formula, symmetry, case, theory, remark, result
dissociation of adsorbed SiFI2 into adsorbed SiFI and I on the Si/Ti-terminated Ti5Si3(0001) surface, -, -, RPBE//rev-vdW-DF2, "the program warned about an electronic state; the barrier may be far too high, as the path may not begin at the reactant's lowest pose", "ETS − EIS, with the adsorbed reactant as initial state 0.62 eV"
an In dangling bond (backed by two P and one O) with Si in place of the In near the interface of Al2O3 on In-terminated InP(001), -, "0.4 Å into the InP from interface 1, the upper cation-terminated (001) face of InP against Al2O3", r²SCAN, one site in one model; includes a wider rearrangement of the stack; the defect moves or rebonds away from this site; not checked against measurements, passivation reaction energy (negative if exothermic) exchanging atoms with Si and tetragonal In (Fermi level at mid-gap of InP) 0.72 eV
V_Al near the Si3N4/Al0.25Ga0.75N interface on the polar faces of Al0.25Ga0.75N, -, "1.4 Å into the Al0.25Ga0.75N from interface 2 (N-face (000-1) Al0.25Ga0.75N against Si3N4), site bonded to 4 N", HISS, one site in one model; includes a wider rearrangement of the stack; not converged with the cell's size; the same calculation in HSE06 missed its lab check, effective correlation energy U for defect charge q = -2 0.01 eV
a-HfO2 between two TaN(001) contacts (4.8 extra O/nm²), -, Ta atom (bonded to 5 N at 2.21 to 2.26 Å and 1 Ta at 2.87 Å; 3.0 Å from the defect's centre; 2.1 Å into the electrode from the electrode's outer plane) at O on N's site (0.9 Å outside the electrode's outer plane) in a stack, r2SCAN ΔSCF, "atoms' shifts narrowly missed their lab check; one small model of the interface; the stack has a lower, rebuilt form", "Ta 4f binding-energy shift from gaseous TaF5 (Fermi-level reference for the solid, vacuum-level reference for the gas) -12.14 eV; Ta 4f BE shift vs. the mean BE inside the defect-free electrode -0.28 eV"
Cl-terminated Si(100)-(2×1) (one Cl per dimer atom), -, "etch step (*Si)2(*SiCl)Si• + Cl2(g) → (*Si)2(*SiCl)SiCl + Cl(g) (the dangling bond taking Cl from Cl2), cell area 1.18 nm²", HSE06-D3(BJ)//r2SCAN+rVV10 with a ωB97M-V cluster correction, r2SCAN+rVV10 missed its lab check on barriers; a higher saddle may lie on the way; its electronic state is in doubt; semilocal DFT tends to lower or remove radicals' barriers, activation energy Ea with respect to the adsorbed reactant state 0.47 eV
titanium nitride, "Fm-3m, cubic", "ordered alloy with Zr on 1 of 8 Ti sites, neutral Ti7ZrN8 cell of symmetry Fm-3m, in tension along [100], other stresses relaxed", RPBE, -, true stress at 1% elongation 4.46 GPa; true stress at 2.5% elongation 10.2 GPa; true stress at 5% elongation 17.9 GPa; true stress at 7.5% elongation 23.3 GPa; true stress at 10% elongation 26.3 GPa; true stress at 12.5% elongation 27.2 GPa
rhombohedral perovskite lanthanum aluminate, -, "complex of O-site N and an O vacancy, charge -1, atom: N with 2 Al at 1.89 to 1.91 Å and 4 La at 2.51 to 2.71 Å, part of the defect", r²SCAN, -, N Bader charge q (ground state) -2.05 e
cubic yttrium oxide, -, "complex of Y-site Ge and O-site N, charge +1, spin 1/2, on the Y site with 6 O at a mean 2.28 Å, about C1 symmetry, nucleus: Y with 5 O at 2.18 to 2.34 Å and 1 N at 2.61 Å, 2.61 Å from the atom with the most spin", HSE06, -, net spin within the atom's Voronoi cell 0.012 electrons; p-projected spin magnetization within the atom's PAW sphere 0.010 electrons; d contribution to the site's PAW-sphere spin magnetisation 0.006 electrons; atomic f spin population ρf (PAW sphere) 0.004 electrons
4H-silicon carbide, -, "complex of Si-site Ga and Si-site vanadium, 4H polytype, charge -1, spin 1/2, on the hexagonal site of Si and the quasi-cubic site of Si, about Cs symmetry, nucleus: Si with 4 C at 1.86 to 1.89 Å, 3.1 Å from the atom with the most spin, mean of 4 alike", DD-PBE0 on HSE06 geometries, -, net spin within the atom's Voronoi cell 0.008 electrons
"a 2-atom Zn cluster on bare θ-TaN(0001), ending in Ta", -, unreacted with the surface, PBEsol, the same calculation in r2SCAN+rVV10 missed its lab check, "total energy difference, heaped or upright configuration minus flat-lying configuration 1.38 eV"
AgCl (100) surface, -, "top Ag atom (originally bonded to 4 Cl) carrying 2 py (py = pyridine), 1.81 nm² supercell", r2SCAN+rVV10, "a state may be metastable; the whole slab distorted, so it may not be the real surface", Bader net atomic charge (NAC) of Ag 0.58 e; total ligand charge from Bader analysis 0.25 e; outward shift of the Ag atom 2.30 angstrom; minimum bond length of the Ag atom to the surface 2.81 angstrom; no. of Ag-surface bonds left 1
amorphous InGaZnO_x (In/Ga/Zn molar ratio 2/1/1), -, "Zn atom (neighbours O at 1.90, 1.92, 2.04 and 2.20 Å; nearest metal Zn at 2.90 Å; 3.39 Å from the defect) at an O vacancy (charge +2; the missing O was bonded to 1 In, 2 Ga and 1 Zn; nearest metals Ga at 2.1 Å, Ga at 2.3 Å, In at 2.7 Å, Ga at 3.0 Å and Zn at 3.0 Å)", r²SCAN, such values missed their lab check; a learned potential made the glass; includes a lasting rearrangement of the glass, C_Q (e²qQ/h) of ⁶⁷Zn -36.2 MHz; electric field gradient asymmetry parameter 0.33
monoclinic hafnium oxide, "P21/c, monoclinic", "Hf-site Pb, charge +1, spin 1/2, about C1 symmetry, nucleus: Hf with 7 O at 2.04 to 2.21 Å, 2.14 Å from the atom with the most spin", r2SCAN on HSE06 geometries, -, net spin within the atom's Voronoi cell -0.014 electrons
α-Al2O3, R-3c, "Re on Al's site, net spin 1 μB at charge +3 and 2 μB at charge +2", DD-r2SCAN, such values missed their lab check, free-to-bound emission linewidth at 0 K (electron capture in charge state +3) 0.75 eV
Al on Si's site near the interface of SiO2 on the polar faces of 4H-SiC, -, "1.3 Å into the amorphous SiO2 from interface 2, the C face, (000-1), of 4H-SiC against SiO2, at a site bonded to 1 C + 3 O", HSE06, one site in one model; this method missed its lab check, Franck–Condon level for 0 → -1 above the valence band top of 4H-SiC 1.21 eV; ionic relaxation energy in charge state -1 after a vertical transition from charge state 0 0.85 eV; ΔQ (0/-1) 1.9 amu^½ Å
Zr in place of one Si atom 2.5 Å below the Si-terminated tetragonal WSi2(112) surface, -, -, r2SCAN+rVV10 on rescaled rev-vdW-DF2 geometries, "the same calculation in rev-vdW-DF2 missed its lab check on pure metals; metastable, as a structure with a displaced host atom lies lower", Zr_Si defect formation energy with chemical potentials from solid Zr and solid Si 1.27 eV; segregation energy relative to the equivalent site 4.4 Å below the surface (negative if this site is favored) -0.23 eV
hafnium nitride, "Fm-3m, cubic", Hf-site Sc, PBEsol on r2SCAN geometries, not checked against measurements, solution energy of Sc relative to bulk Sc and bulk Hf -0.84 eV
gas-phase abstraction reaction of SiCl(CH3)3 with SiCl3 to give Si(CH3)3 and SiCl4, -, -, transition-state theory with Eckart tunneling on r2SCAN-D4//ωB97X-D3(BJ), -, common logarithm of the high-pressure limiting rate coefficient in cm³ molecule⁻¹ s⁻¹ at 100 °C -26.8; common logarithm of the high-pressure limiting rate coefficient in cm³ molecule⁻¹ s⁻¹ at 200 °C -24.2; common logarithm of the high-pressure limiting rate coefficient in cm³ molecule⁻¹ s⁻¹ at 300 °C -22.6; common logarithm of the high-pressure limiting rate coefficient in cm³ molecule⁻¹ s⁻¹ at 400 °C -21.4
migration of Mg along a Σ3 [1-10](112) symmetric tilt grain boundary in fcc-Rh, -, -, PBEsol, the same calculation in r2SCAN missed its lab check, "Em of the Mg–vacancy complex on Rh sites, ∥ [1-10] 1.49 eV; Em of the Mg–vacancy complex on Rh sites, ∥ [11-1] 1.61 eV; migration energy of the Mg interstitial or interstitialcy along [1-10] 0.68 eV; migration energy of the Mg interstitial or interstitialcy along [11-1] 0.68 eV"
gas-phase dissociative electron attachment e⁻ + Zr(NMe2)3(O2CH) → Zr(NMe2)2(O2CH) + NMe2⁻, -, -, PBE0-D3(BJ)//ωB97X-D3(BJ), not checked against measurements, minimum energy thermochemically required for the reaction at 0 K 3.23 eV
the transition state of the gas-phase protolysis MoO2(OH)Cl + H2O → MoO2(OH)2 + HCl, -, singlet path, ωB97X-D3(BJ), -, unsigned imaginary frequency νi 726 cm⁻¹; Hirshfeld fragment charge (first reactant) -0.05 e
polar o-phase (Pca21) Hf0.5Zr0.5O2(001) with RuAl(110) top and bottom contacts shorted together, -, "8 cation planes thick, ordered alloy, CsCl-type RuAl strained to fit the film, abrupt single-domain model, polarization counted from cubic fluorite, with 1/2 N added for each outermost cation at its top interface, polarized toward the top interface, planes counted from the interface that the polarization points away from", r2SCAN+rVV10, not checked against measurements, out-of-plane polar displacement of cations relative to anions in cation layer 2 0.27 angstrom; out-of-plane polar displacement of cations relative to anions in cation layer 3 0.28 angstrom; out-of-plane polar displacement of cations relative to anions in cation layer 4 0.28 angstrom; out-of-plane polar displacement of cations relative to anions in cation layer 5 0.28 angstrom; out-of-plane polar displacement of cations relative to anions in cation layer 6 0.28 angstrom; out-of-plane polar displacement of cations relative to anions in cation layer 7 0.28 angstrom
LaCl3 (10-10) surface, -, "reaction La(OH)2* + Cl* → La vacancy + LaCl(OH)2(g) at a top La atom (originally bonded to 8 Cl), 1.96 nm² supercell", HSE06-D3(BJ)//r2SCAN+rVV10, not checked against measurements, desorption energy of the volatile etch product 5.46 eV
w-aluminum nitride, -, "complex of Al-site Li and Al-site Si, defect charge -1, C1 point symmetry", RPBE at r2SCAN's lattice, -, smallest bond length r(Si–N) at the defect centre 1.712 angstrom
O on B's site beside O on N's site in free-standing monolayer h-BN, -, -, rev-vdW-DF2, "the same atoms are lower as another defect; depends on the cell's size; a lower bound, as the guest's own compounds aren't counted; not checked against measurements", "neutral defect formation energy (B-rich, O from O2 gas) 0.40 eV; neutral defect formation energy (N-rich, O from O2 gas) 0.40 eV"
anatase TiO2 co-doped with 1 Dy and 1 Ta on Ti sites per 16 formula units, -, "lowest-energy configuration found, zero stress, space group P1, axes of the ideal anatase cell with a ≤ b", PBEsol on r2SCAN+rVV10 geometries, this method missed its lab check, high-frequency dielectric constant along a 6.40; ion-clamped dielectric constant along b 6.43; optical-frequency dielectric constant for E ∥ c 5.87
polar orthorhombic (Pca21) Hf0.5Zr0.5O2 with Al on 6.25% of the cation sites and F on 3.12% of the anion sites, -, "stress-free, one quasi-random Hf15Zr15Al2O62F2 cell, uniform polarization reversal with the polar and spacer layers swapping roles", PBEsol, not checked against measurements; another path to the same state is lower, "energy barrier to polarisation reversal, ΔEb 69.7 meV per formula unit"
rutile titanium dioxide, -, "Ti-site Hg, total magnetic moment 0 μB for q = 0 and 1 μB for q = -1, metastable configuration at q = -1", HISS, one charge is never the lowest (negative U); depends on the cell's size; such values missed their lab check, "effective phonon frequency ħΩ for charge state 0 in the 0/-1 configuration coordinate diagram 63 meV; Franck–Condon energy EFC in final charge state -1, from the ground-state geometry of initial charge state 0 0.96 eV; S (q = -1, from the q = 0 geometry) 15; effective phonon frequency ħΩ for charge state -1 in the 0/-1 configuration coordinate diagram 60 meV"
gaseous SiF4(NH3), -, name: amminetetrafluorosilicon, binary-encounter-Bethe (BEB) theory on Hartree-Fock orbitals with an ωB97M-V threshold, this method missed its lab check; its ionization threshold is unsure, σ_max (total electron-impact ionization) 8.43 Å²
the aqueous cleavage of the Si-Si bond of SiH(SiH3)2-SiH3 (a cluster model of silicon) by F⁻, -, "no further explicit waters, etchant at 1 mol/L, associative path", r2SCAN-D4/SMD//B3LYP-D4, "this method missed its lab check; rough, as its top isn't a saddle; with so few waters the barrier may be far off", activation free energy at 25 °C (largest rise from the reactants or any earlier minimum) 71.4 kJ/mol; log10 of the reaction rate per bond in 1/s from the Eyring equation at 25 °C with 1 M etchant 0.3
amorphous Ga-Zn oxide (Ga:Zn = 1:1), -, O atom (of those within 4 Å) whose 1s level changes most at an O vacancy (charge +2), r2SCAN with a full core hole, such values missed their lab check; a learned potential made the glass; most sites include a lasting rearrangement of the glass, "dispersion (1 s.d.) of oxygen K-edge X-ray absorption centroids across 36 sites 0.17 eV; site-averaged O K-edge NEXAFS centroid for the 12 atoms with a first coordination shell of 2 Ga and 1 Zn (528–548 eV window, 1 eV broadening, calibrated to the experimental peak position of ZnO) 538.69 eV; site-averaged O K-edge NEXAFS centroid for the 3 atoms with a first coordination shell of 2 Ga and 2 Zn (528–548 eV window, 1 eV broadening, calibrated to the experimental peak position of ZnO) 538.53 eV; centroid of the O K-edge X-ray absorption spectrum between 528 and 548 eV, broadened by 1 eV, aligned to the experimental peak of ZnO and averaged over the 5 sites where O is coordinated by 3 Ga 538.53 eV; site-averaged O K-edge NEXAFS centroid for the 5 atoms with a first coordination shell of 3 Ga and 1 Zn (528–548 eV window, 1 eV broadening, calibrated to the experimental peak position of ZnO) 538.70 eV; site-averaged O K-edge NEXAFS centroid for the 7 atoms with a first coordination shell of 1 Ga and 2 Zn (528–548 eV window, 1 eV broadening, calibrated to the experimental peak position of ZnO) 538.68 eV"
the first transition state in the aqueous cleavage of the Ga-N bond of GaCl2(H2O)-NHGa(OH)2(H2O) (a cluster model of GaN) by H2O2 (keeping its O-O bond), -, "3 further explicit waters, etchant at 1 mol/L, a path on which the metal first binds the new group; at this point: Ga-O forms and H transfer", ωB97M-V/SMD//B3LYP-D4, -, Ga–N(leaving group) Wiberg bond index 0.51; q_IAO(central Ga) 1.02 e; IAO charge on the leaving N -0.94 e; Ga-O Wiberg bond order (forming bond) 0.28